When Ti5VZn2 (I4/mmm) is calculated with r²SCAN, the avg. Bader vol. (Ti) is 14.2 Å^3, the avg. Bader vol. (V) is 20.7 Å^3 and the avg. Bader vol. (Zn) is 18.6 Å^3.
When Mg2AgAu5 (I4/mmm) is calculated with r²SCAN, the avg. Bader vol. (Mg) is 5.7 Å^3, the avg. Bader vol. (Ag) is 18.0 Å^3 and the avg. Bader vol. (Au) is 21.8 Å^3.